Calculated properties

| compound | system | functional | remark | log10 of net reaction events per site per second at 250 °C, disregarding competing reactions | log10 of net reaction events per site per second at 400 °C, disregarding competing reactions | log10 of net reaction events per site per second at 550 °C, disregarding competing reactions |
|---|---|---|---|---|---|---|
| amorphous Al2O3 with 7.2 OH per nm² | reaction [C6H13S]* + MoO2Cl2 → Cl* + [C6H13S]MoO2Cl at a full inhibitor layer of hexanethiol (bound by HexSH + OH* → C6H13S* + H2O; 4.5 per nm²), less one molecule per cell,, 1.11 nm² cell, gas at 10 Pa | transition-state theory on optB88-vdW//r2SCAN+rVV10 | not checked against measurements; from a constrained structure, not a true saddle; one patch of a glass that a learned potential made; the products lie above the transition state; the separated products may be too high; the slab has a lower form; the top may be a constrained point on the way into the layer; with estimated vibrations | -1.7 | -1.4 | -1.1 |